2H-WS2, N interstitial defect (N_i); hybrid DFT (HSE06); distance between N and its nearest neighbor S in the 0 charge state: 1.66 Å; distance between N and its nearest neighbor S in the -1 charge state: 1.67 Å